First-principles data

## As on Ga's site with added H near the interface of Al2O3 on As-terminated In0.5Ga0.5As(001), distance from interface 1 5.5 Å, within In0.5Ga0.5As, upper (001) face ending in As and adjoining Al2O3
DFT-HSE06 results
remark: one site in one model; shallow levels aren't counted; the passivant doesn't stay bonded at the defect
thermodynamically stable charge state for all Fermi levels in the In0.5Ga0.5As gap: 1 e

## H_i near the interface of In0.5Ga0.5As grown pseudomorphically on InP(001), 3.1 Å from interface 1 on the In0.5Ga0.5As side, binds 1 As when charged +1 and 1 Ga when charged -1
DFT-r2SCAN results
remark: one site in one model; shallow levels aren't counted
thermodynamically stable charge state for all Fermi levels in the In0.5Ga0.5As gap: 1 e